## CHOH* dissociation into CH* and OH* on W(110)
r2SCAN+rVV10//rev-vdW-DF2 results
remark: not checked against measurements
reaction energy for separately adsorbed reactants and products: -2.50 eV

## H-elimination step cyclo[C(CHCH)CHCHCHCH]* → cyclo[C(CHC)CHCHCHCH]* + H* on an Ru(0001) slab
RPBE//rev-vdW-DF2 results
remark: not checked against measurements
reaction energy for separately adsorbed reactants and products: -0.21 eV

## hydrogenated amorphous silicon carbide (SiC:H) with 42% H (modelled as Si40C44H60), reaction Si-Si + H2 → Si-H + H-Si of one molecule with one Si-Si bond, lowest found in a search over such bonds
r2SCAN+rVV10 results
remark: this method missed its lab check on reaction energies; the glass is a bond-switching model
product-state energy with the free molecule plus empty glass as the zero of energy (negative = more stable): -0.83 eV

## bare Mo(110) slab, reaction Mo(NMe2)4 → C8H23MoN4* + H* (by C-H scission; Mo(NMe2)4 = tetrakis(dimethylamido)molybdenum) at a full inhibitor layer of acetic acid (bound by AcOH → C2H3O* + O* + ½ H2; 3.9 per nm²), 1.54 nm² surface unit cell
optB88-vdW//r2SCAN+rVV10 results
remark: not checked against measurements; a product has no bond to the surface, and might desorb
reaction energy with the products still adsorbed, referenced to the separated reactants: -0.72 eV

## amorphous Al₂O₃ with 7.2 OH per 100 Å² of surface, reaction O-H* + HBpin → O-B(pin)* + H2 (HBpin = pinacolborane), 1.11 nm² surface unit cell
rev-vdW-DF2//r2SCAN+rVV10 results
remark: not checked against measurements; one patch of a glass that a learned potential made; other bonds change too; the slab has a lower form
reaction energy with the products still adsorbed, referenced to the separated reactants: -1.61 eV
overall reaction energy, separated reactants to separated products: -1.51 eV
desorption energy E_des of the gas-phase product: 0.10 eV

## reaction Rh(acac)(CO)2* + O* → Rh(acac)(CO)* + CO2* on Rh(211), acac: acetylacetonate
rev-vdW-DF2 results
remark: this method puts whole depositions too far uphill
reaction energy for separately adsorbed reactants and products: 0.36 eV

## decomposition of surface-bound Mo(CH₃NCH₂) to Mo* and CH₃NCH₂* on Si-terminated Mo₃Si (110)
optB88-vdW//rev-vdW-DF2 results
remark: this method puts whole depositions too far uphill
reaction energy for separately adsorbed reactants and products: 0.45 eV

## amorphous SiO2 with 4.1 OH per nm², reaction O-H* + O-Hf(OMe)3* → (O)2Hf(OMe)2* + MeOH (later ligand exchange; following O-H* + Hf(OMe)4 → O-Hf(OMe)3* + MeOH; the grafted Hf is bonded to one O and two OH of the surface), 1.45 nm² cell
r2SCAN+rVV10 results
remark: not checked against measurements; one patch of a glass that a learned potential made
net reaction energy to the desorbed, separated products: 0.57 eV
ΔE(ads. products), pre-desorption reaction energy: -0.17 eV
desorption energy E_des (gaseous product): 0.74 eV